aqueous cleavage of the Si-O bond of Si(OH)₂-O in the ring Si(OH)₂O(SiH₂O) (a cluster model of strained SiO₂) by HF with HCl, 3 extra explicit H2O, [preassociated etchant] = 1 M, associative mechanism
functional: r2SCAN-D4/SMD//B3LYP-D4
remark: this method missed its lab check; the change with temperature is unreliable
log10(k_Eyring/s⁻¹) per bond at 80 °C with 1 mol/L pre-associated etchant: 7.9

diffusion of the interstitial F along the (211) twin boundary in θ-CuAl2
functional: r2SCAN meta-GGA
remark: not checked against measurements
diffusion barrier along [011̄]: 1.54 eV
activation energy for in-plane migration normal to [011̄]: 1.54 eV
minimum migration barrier over directions, relative to the bulk value: 1.28 eV
migration barrier in the easiest direction minus the bulk's, plus the segregation energy: 0.81 eV

Si vacancy–H complex near the HfO₂/Si(001) interface, d = 3.1 Å into Si, interface 1: upper Si(001)/HfO₂
functional: r2SCAN meta-GGA
remark: one site in one model; includes a wider rearrangement of the stack; its rebonding leaves an atom further out short of a bond; the passivant doesn't stay bonded at the defect; the defect moves or rebonds away from this site; its depth differs with its charge; not checked against measurements
binding energy Eb referenced to an isolated H atom, positive for a bound state, with the defect charge unchanged at +2: 2.75 eV
binding energy referenced to a single H atom in vacuum (Fermi level midway between the Si VBM and CBM, positive for exothermic binding): 2.75 eV

reaction of OH⁻ with Si(CF₃)(OH)₂-OSiH₃ in water that breaks the Si-O bond (cluster model of a low-k film or silane monolayer), extra explicit waters: 3, etchant: 1 M, mechanism: associative
functional: PBE0-D3(BJ)/SMD//B3LYP-D4
remark: this method missed its lab check; the change with temperature is unreliable
log10 of the pseudo-first-order Eyring rate constant per bond in s⁻¹ at 80 °C and 1 mol/L etchant: 4.8

water-induced Ta–N bond breaking at an oxidized tantalum nitride surface under aqueous conditions (cluster model: TaO(OH)₂-NHTaO(OH)₂), hydrolysis in pure H₂O, 3 explicit waters in addition to the reactants
functional: ωB97M-V/SMD//B3LYP-D4
remark: this method missed its lab check; the metal has fewer neighbors than in many solids, so may react far more easily than its film; the metal may hold too few waters; ωB97M-V's barriers on metals are below measured ones; forms with a further bridge, which can be much lower, were left out
gas-phase electronic term ΔE‡_gas of the Gibbs energy of activation at 25 °C: 35.1 kJ mol⁻¹
continuum solvation contribution to the Gibbs energy of activation at 25 °C: 17.3 kJ mol⁻¹
thermal correction to ΔH‡ at 25 °C (ZPE not included): 1.4 kJ mol⁻¹
entropic barrier −TΔS‡ at 25 °C: -4.6 kJ mol⁻¹

reaction HF* → F* + H* on Si-terminated PtSi(011) (axes b < a < c) precovered with 5.7 F per nm², simulation cell of 1.58 nm² in the surface plane
functional: r2SCAN+rVV10//rev-vdW-DF2
remark: the same calculation in rev-vdW-DF2 missed its lab check on clean surfaces' barriers; the surface itself rearranges; counts from the reactant's rearranged layer; the top may be too high, as its layer is in a higher form than the reactant's
transition-state energy relative to the gas-phase reactant: 0.90 eV
transition-state destabilisation relative to the clean surface, both energies referenced to the gas (positive = less stable): 0.94 eV

TiAl (titanium aluminide) (P4/mmm, #123), L1_0 structure, (001) plane stretched equally in both in-plane directions, free to relax along its normal
functional: r2SCAN meta-GGA
remark: run without spin, though a magnetic state lies lower at the highest stress; past the first instability in r2SCAN
ΔV/V0 at 8% biaxial strain: 5.4 %
ΔV/V0 at 9% biaxial strain: 5.3 %
ΔV/V0 at 10% biaxial strain: 4.2 %

OH-terminated β-Ga₂O₃(010) with 5.8 terminal and 5.8 bridging hydroxyls per nm², C atom (in C4H10AlO; bonded to 3 H and Al) of the adsorbed product of the step O-H* + AlMe2(OiPr) → O-AlMe(OiPr)* + CH4, θ = 0.73 nm⁻²
functional: r2SCAN on r2SCAN+rVV10 geometries
remark: the product may have lower forms
net Bader charge of the carbon atom in the ground state: -0.68 e
net Bader charge of the core-ionized carbon atom, core-hole charge included: -1.32 e
Bader electrons gained by the adsorbate upon core-hole creation (overestimates the charge transfer): 0.13